Computed values

| Compound | Symmetry | Case | Functional | Remark | Most stable charge state (at the core, Fermi level at mid-gap) [e] | Most stable charge state (in the bulk, Fermi level at mid-gap) [e] | Transition level above the bulk valence band (+1/-1, at the core) [eV] |
|---|---|---|---|---|---|---|---|
| hexagonal SiC | P6$_{3}$mc | As_Si at the C-core 90° Shockley partial in the basal plane, 4H polytype, Burgers vector 1/3⟨1-100⟩, line along ⟨11-20⟩, glide plane (0001), core structure: glide set, with the single-period reconstruction, one defect per 12.3 Å of line | HSE06 on r2SCAN geometries | not checked against measurements | 1 | 1 | 2.35 |